Q: What does DFT (r2SCAN) give for Cu2ScO4(11-1) surface (space group C2/c) (O-terminated, with ScO beneath, from the bulk band edges)?
A: The electron affinity is 5.06 eV.

Q: What does hybrid DFT (HSE06) give for the (100) surface of SrCuTeF (space group P4/nmm) (ending in SrCuTeF over SrCuTeF, from the bulk band edges)?
A: The electron affinity is 1.38 eV.

Q: What does hybrid DFT (HSE06) give for the (101) surface of ErZnAsO (space group P4/nmm) (ending in As over ZnO, from the bulk band edges) (remark: 4f levels left out)?
A: The electron affinity is 3.37 eV.

Q: What does r2SCAN+rVV10 give for Ba2MgBi2(100) surface (space group Cmc21) (Ba2MgBi2-terminated, with Ba2MgBi2 beneath, from the bulk band edges)?
A: The electron affinity is 2.83 eV.

Task: estimate the hybrid DFT (HSE06) result for SrPdWO6(11-20) surface (space group P312) (O-terminated, with O beneath, from the bulk band edges).
Answer: electron affinity 4.79 eV

Task: estimate the hybrid DFT (HSE06) result for double perovskite Sr2CaWO6(001) surface (space group P21/c) (O-terminated, with 2 Sr beneath, from the bulk band edges).
Answer: electron affinity 0.90 eV

Q: What does hybrid DFT (HSE06) give for Cs3TbF6(100) surface (space group Fm-3m) (terminated by a half-occupied layer of Cs, with F beneath, from the bulk band edges) (remark: 4f levels left out)?
A: The electron affinity is 0.15 eV.

Q: What does DFT (r2SCAN) give for Bi2TiO5(001) surface (space group Pnma) (Bi-terminated, with O and O beneath, from the bulk band edges)?
A: The electron affinity is 2.09 eV.

Q: What does DFT (r2SCAN) give for Mg2GaPN4(230) surface (space group Pmn21) (terminated by MgGa (out of Mg4Ga2P2N4), with N, N, Mg3GaP2N4 (out of Mg4Ga2P2N4) and N beneath, from the bulk band edges)?
A: The electron affinity is 1.33 eV.

Task: estimate the r2SCAN+U result for SrZnNiF6(10-11) surface (space group P-31c) (F-terminated, with SrF (out of SrF2) and Zn beneath, from the bulk band edges).
Answer: electron affinity 1.97 eV

Q: What does DFT (r2SCAN) give for the (10-10) surface of Ba6Y2Ti4O17 (space group P63/mmc) (ending in Ba2O4 (out of Ba4Ti4O6) over 2 O, Ba2Ti4O2 (out of Ba4Ti4O6) and 8 O, from the bulk band edges)?
A: The electron affinity is 2.54 eV.

Task: estimate the hybrid DFT (HSE06) result for TiWO4(001) surface (space group P2/m) (O-terminated, with Ti, O, O, Ti, O, O and W beneath, from the bulk band edges).
Answer: electron affinity 5.13 eV

Task: estimate the hybrid DFT (HSE06) result for Zn3MnSe4(001) surface (space group I-42m) (terminated by a half-occupied layer of Zn, with 2 Se beneath, from the bulk band edges).
Answer: electron affinity 3.51 eV

Task: estimate the hybrid DFT (HSE06) result for K2Na(CO3)(HCO3)·2H2O(010) surface (space group Pnma) (K-terminated, with O beneath, from the bulk band edges).
Answer: electron affinity -0.52 eV

Task: estimate the r2SCAN+U result for SrLaMnTaO6(010) surface (space group Pc) (O-terminated, with O and SrO beneath, from the bulk band edges).
Answer: electron affinity 1.95 eV

Task: estimate the DFT (r2SCAN) result for the (100) surface of Ca3Ga2As4 (space group Pnnm) (ending in half a plane of Ca over Ga, from the bulk band edges).
Answer: electron affinity 2.98 eV

Task: estimate the hybrid DFT (HSE06) result for the (010) surface of orthorhombic-I ZrO2 (space group Pbca) (ending in O over Zr, O and O, from the bulk band edges).
Answer: electron affinity 3.09 eV
As measured, ZrO2 (phase not stated) has an electron affinity of 2.4 eV.

Q: What does hybrid DFT (HSE06) give for SnF3(100) surface (space group Fm-3m) (F-terminated, with Sn2F4 beneath, from the bulk band edges)?
A: The electron affinity is 4.16 eV.

Task: estimate the hybrid DFT (HSE06) result for TiVO4(010) surface (space group Cm) (TiVO4-terminated, with TiVO4 beneath, from the bulk band edges).
Answer: electron affinity 4.45 eV

Q: What does hybrid DFT (HSE06) give for a (101) slab of sodium triniobate (NaNb3O8) (space group Ibam) (terminated by a half-occupied layer of O, with O beneath, from the bulk band edges)?
A: The electron affinity is 5.08 eV.

Q: What does DFT (r2SCAN) give for the (001) surface of Sc2(SeO3)(SeO4)(TeO3) (space group P21/c) (ending in O over O, Se and Te, from the bulk band edges)?
A: The electron affinity is 3.58 eV.

Q: What does hybrid DFT (HSE06) give for the (100) surface of B2SeS2 (space group I41md) (ending in B (out of BS) over S (out of BS) and B2Se2S2, from the bulk band edges)?
A: The electron affinity is 3.46 eV.

Q: What does DFT (r2SCAN) give for the (110) surface of MgBeS2 (space group I-42d) (ending in S over MgBe, from the bulk band edges)?
A: The electron affinity is 2.89 eV.

Task: estimate the r2SCAN+rVV10 result for the (10-14) surface of GeAs2Se4 (space group R-3m) (ending in half a plane of Ge over Se, from the bulk band edges).
Answer: electron affinity 4.37 eV